Calculations on the Cl$_\text{N}$ defect in h-boron nitride [P6$_{3}$/mmc, #194] with HSE06 yield a r$_{min}$(Cl–B), charge state q = +2 of 1.86 Å, an off-center distance of the Cl dopant, charge state +2 of 0.77 Å, a r$_{min}$(Cl–B), charge state q = +1 of 1.85 Å, an off-center distance of the Cl dopant, charge state +1 of 1.03 Å, a r$_{min}$(Cl–B), charge state q = 0 of 1.81 Å and an off-center distance of the Cl dopant, charge state 0 of 1.36 Å.
With PBEsol ΔSCF on r²SCAN+rVV10 geometries, we obtain for a C atom (in C4H12HfO4; bonded to 3 H and O; one of 4 alike) of reacted Hf(OMe)4 (turned into C4H12Cl2HfO4 (with Cl2 from the slab, on Si)) on 2×1-reconstructed Si(100) slab with both atoms of every dimer singly Cl-terminated (coverage = 0.85/nm2) (remark: its lab check passed, but had no case like this; other products may be lower) a binding energy E$_{b}$ of the carbon 1s level with respect to the vacuum level of the surface without adsorbates (calibrated to one measured line) of 291.67 eV.
Calculations on the gas-phase protolysis SiCl4 + CH3OH → SiCl3OCH3 + HCl with PBE0-D3(BJ)//ωB97X-D3(BJ) yield a ΔH$_{rxn}$ at 298 K of -23.9 kJ mol⁻¹.
Calculations on the Mg(SiH$_{3}$) + Cl channel of gas-phase Mg(SiH$_{3}$)Cl dissociation with CCSD(T)//ωB97X-D3(BJ) (remark: not checked against measurements) yield a bond dissociation energy (BDE) at 0 K of 4.87 eV.